First-principles data

| crystal | space group | case | method | theoretical widest band gap in the vicinity of the Fermi level [eV] | theoretical ε(lowest unoccupied) − ε(highest occupied) [eV] | measured |
|---|---|---|---|---|---|---|
| Y3CuGeS7 | P63 | Cl substituting for S (site 2 of 3), 1 in 28 | LDA | 0.896 | 0.232 | undoped Y3CuGeS7 (hexagonal, P63): band gap 2.12 eV (approximate value) |
| Sc2AlN3 | Pmmn | Zr substituting for Sc (site 2 of 2), 1 in 16 | r²SCAN-L | 0.634 | 0.000 | - |